Q: What does r2SCAN give for Co1 Fe1 in Cmmm (remark: doubtful: it includes the strain energy of another functional's geometry)?
A: The ΔE relative to R-3m is -153.2 meV/atom.

Q: What does SevenNet-l3i5+D3(BJ) (machine-learned potential) give for Mg3ZnO4 in P4/mmm?
A: The ΔE relative to R-3m is -1.96 meV/atom.

Task: estimate the PET-MAD-S 1.6 (machine-learned potential) result for 1T-tungsten disulfide in P-3m1 (remark: doubtful: it includes the strain energy of another functional's geometry).
Answer: ΔE relative to R-3m -9.32 meV/atom

Q: What does r2SCAN+D3(BJ) give for H1 O2 Sc1 in P6_3/mmc?
A: The ΔE relative to R-3m is 2.34 meV/atom.